strontium copper germanide (Sr2Cu3Ge) [R-3m, No. 166]
functional: GGA-PBEsol
ΔE_f: -0.1 eV atom⁻¹

titanium molybdenum carbide (TiMoC) [R-3m, No. 166]
functional: rev-vdW-DF2
ΔE_f: -0.5 eV atom⁻¹

LaSeO3F [P-1, No. 2]
functional: mBEEF
volume per atom: 20 Å³/atom

rubidium thallium indium oxide (Rb2TlInO4) [P2/m, No. 10], -2% biaxial strain in the (010) plane
functional: r2SCAN meta-GGA
volume per atom: 16 Å³/atom